First-principles data

Formula	Symmetry	System	Method	Remark	Result
non-crystalline Al₂O₃ layer over a non-crystalline Si₃N₄ underlayer	-	O atom (bonded to 1 Si at 1.66 Å and 1 Al at 1.82 Å with an angle of 129°; 1.1 Å into the amorphous Si3N4 from the interface) in a stack	r2SCAN ΔSCF on HSE06 geometries	atoms' shifts narrowly missed their lab check; one small model of the interface; the band offset between the layers probably has the wrong sign	O 1s BE shift (reference: mean peak position inside the amorphous Al₂O₃ film) -1.43 eV
gas-phase dissociative ionization e⁻ + RuCpEt(CO)2 → RuEt(CO)2⁺ + Cp + 2 e⁻	-	-	B2GP-PLYP-D3(BJ)//ωB97X-D3(BJ)	not checked against measurements	thermodynamic threshold energy at 0 K 11.14 eV
the gas-phase dissociative ionization e⁻ + GaF(OH) → Ga(OH)⁺ + F + 2 e⁻	-	-	B2GP-PLYP-D3(BJ)//ωB97X-D3(BJ)	not checked against measurements	thermodynamic threshold energy at 0 K 12.78 eV
isolated neutral Ru–Te atom pair	-	spin-polarized (unrestricted), lowest state found	scalar-relativistic LDA	unlike r2SCAN's	excess of α over β electrons at an interatomic distance of 1.8 Å 0.00; excess of α over β electrons at an interatomic distance of 2 Å 2
relaxed-Si₀.₇₅Ge₀.₂₅(001)/SiO₂ heterostructure	-	mean line of the regular O atoms inside the amorphous SiO2 in a stack	r2SCAN ΔSCF on HSE06 geometries	one small model of the interface; the alloy is an ordered stand-in	energy separation between the O 1s core level and the Si₀.₇₅Ge₀.₂₅ VBM, after calibration to one experimental XPS peak 532.96 eV
gaseous Cr(PF3)3	-	name: tris(trifluorophosphine)chromium	r2SCAN-D4//ωB97X-D3(BJ)	a ground state's spin is unsure	singlet energy relative to the quintet (without ZPE) -0.01 eV
Sn-substituted anatase TiO₂ (3 Sn on Ti sites per 8 formula units)	-	single SQS, zero stress, space group P2, ideal anatase axes with a ≤ b, single domain at 0 K and constant strain	LDA	the same calculation in r2SCAN+rVV10 missed its lab check	mean static relative permittivity 29.6; static dielectric constant along a 35.8; static dielectric constant along b 35.8; static relative permittivity along the c axis 17.1
a-SiO₂ (4.1 OH/nm²)	-	reaction O-H* + Ir(acac)3 → O-Ir(acac)2* + Hacac (Ir(acac)3 = tris(acetylacetonato)iridium) at a full inhibitor layer of (dimethylamino)trimethylsilane (bound by SiMe3(NMe2) + H* → SiC3H9* + C2H7N; 2.8 per nm²), cell footprint 1.45 nm²	optB88-vdW//r2SCAN+rVV10	not checked against measurements; crowded by its periodic images; from a constrained structure, not a true saddle; one patch of a glass that a learned potential made; the slab has a lower form	surface reaction barrier starting from the adsorbed state 4.78 eV
gaseous HfCpMe⁻	-	doublet, anion of: (cyclopentadienyl)(methyl)hafnium	ωB97X-D3(BJ)	-	Hf Hirshfeld charge -0.01 e; Hirshfeld charge on the Cp ligand -0.55 e; Hirshfeld charge on the CH₃ ligand -0.44 e; spin population (Hirshfeld) of the hafnium atom 0.78; Hirshfeld α − β electron population of the cyclopentadienyl ligand 0.21; CH3 spin population (Hirshfeld) 0.00
IGZO	P2/m	(Mg_Zn + Oᵢ) complex, Ga and Zn ordered in rows, charge +1, spin 1/2, about Cs symmetry, nucleus: O with 1 O at 1.33 Å, 1 Mg at 2.12 Å and 1 In at 2.23 Å, part of the defect and with the most spin, mean of 2 alike	HSE06	-	isotropic part of the ¹⁷O hyperfine tensor -40.7 MHz; ¹⁷O anisotropic hfi parameter (A∥ − a)/2 -83.5 MHz; spin density integrated over the atom's Voronoi cell 0.462 electrons; s-projected spin magnetization within the atom's PAW sphere 0.008 electrons; PAW-sphere p spin population of the atom 0.393 electrons
free-standing (-201) nanosheet of β-Ga₂O₃ (C2/m) containing 6 layers of cations	-	indexed on a 12.2 × 3.0 × 5.8 Å cell, 2×1 cell, with 1 × (O replaced by 2 F) on each face per 45 Å² cell	r2SCAN+rVV10	not checked against measurements	effective coordination number (ECN) in cation layer 1 from the surface, top and bottom averaged 4.6; effective coordination number (ECN) in cation layer 2 from the surface, top and bottom averaged 4.9; effective coordination number (ECN) in cation layer 3 from the surface, top and bottom averaged 4.9
gas-phase dissociative electron attachment e⁻ + InCl(OEt) → InCl + OEt⁻	-	-	PBE0-D3(BJ)//ωB97X-D3(BJ)	not checked against measurements	thermodynamic threshold energy at 0 K -0.50 eV